Computed values

| formula | system | method | remark | result |
|---|---|---|---|---|
| clean RuAl(110) slab | surface Al atom (bonded to 6 Ru and 2 Al, and to W of the adsorbate; 0.3 Å below the adsorbate-free surface's top heavy atom) beside intact adsorbed WCl5, adsorption density 1.00 nm⁻² | RPBE ΔSCF on r2SCAN+rVV10 geometries | its lab check passed, but had no case like this; its calibration, in a metal, may not carry over; at best metastable, as a reacted form is lower | Al 2p3/2 core-electron binding energy (CEBE) from E_F on a scale anchored to one measured line 71.36 eV |
| clean α-Al2O3(0001) surface | surface Al atom (bonded to 3 O, and to C of the adsorbate; 0.2 Å above the adsorbate-free surface's top heavy atom) beside intact adsorbed CO, adsorption density 0.73 nm⁻² | HSE06 ΔSCF on r2SCAN+rVV10 geometries | its calibration, in a metal, may not carry over | Al 2p3/2 binding energy (referenced to the vacuum level of the adsorbate-free surface, calibrated to one measured line) 78.75 eV |
| clean NiSi(010) (Pnma setting, b the shortest axis) | Al atom (in C4H10AlO; bonded to O and C, and to Ni and Si of the surface) of reacted AlMe2(OiPr) (split into C4H10AlO (on Ni and Si) and CH3 (on Si)), adsorption density 0.44 nm⁻² | r2SCAN ΔSCF on r2SCAN+rVV10 geometries | its lab check passed, but had no case like this; the thin slab distorts; the surface is metastable, as it has a lower form; its calibration, in a metal, may not carry over; other products may be lower | Al 2p3/2 core-electron binding energy (CEBE) from E_F on a scale anchored to one measured line 72.86 eV |
| bare AlN(10-10) | surface Al atom (bonded to 3 N, and to Cl of the adsorbate; level with the adsorbate-free surface's top heavy atom) beside intact adsorbed MoO2Cl2, coverage 1.08 per nm² | HSE06 ΔSCF on r2SCAN+rVV10 geometries | its lab check passed, but had no case like this; partly dissociated, with a bond stretched by over 18%; its calibration, in a metal, may not carry over; at best metastable, as a reacted form is lower | Al 2p3/2 binding energy (referenced to the vacuum level of the adsorbate-free surface, calibrated to one measured line) 78.73 eV |
| amorphous SiO2 surface at a coverage of 4.1 Si-CH3 groups per nm² | Al atom (bonded to 2 C and Cl, and to O of the surface) of intact adsorbed AlMe2Cl, adsorption density 0.69 nm⁻² | PBEsol ΔSCF on r2SCAN+rVV10 geometries | its lab check passed, but had no case like this; one small patch, and a learned potential made the glass; its calibration, in a metal, may not carry over | Al 2p3/2 binding energy (referenced to the vacuum level of the adsorbate-free surface, calibrated to one measured line) 78.10 eV |
| clean NiAl(110) slab | surface Al atom (bonded to 6 Ni and 2 Al, and to N of the adsorbate; 0.4 Å above the adsorbate-free surface's top heavy atom) beside intact adsorbed Sn(NMe2)4, adsorption density 1.08 nm⁻² | r2SCAN ΔSCF on r2SCAN+rVV10 geometries | its lab check passed, but had no case like this; partly dissociated, with a bond stretched by over 18%; its calibration, in a metal, may not carry over | Al 2p3/2 core-electron binding energy (CEBE) from E_F on a scale anchored to one measured line 72.66 eV |
| uncovered (111) face of aluminum | surface Al atom (bonded to 8 Al, and to F of the adsorbate; 0.2 Å above the adsorbate-free surface's top heavy atom; one of 2 alike) beside the adsorbed product of the step MoF6 → MoF5* + F*, adsorption density 0.91 nm⁻² | PBEsol ΔSCF on r2SCAN+rVV10 geometries | its lab check passed, but had no case like this; the product may have lower forms | Al 2p3/2 core-electron binding energy (CEBE) from E_F on a scale anchored to one measured line 73.16 eV; XPS chemical shift of Al 2p3/2 from the substrate component 0.52 eV |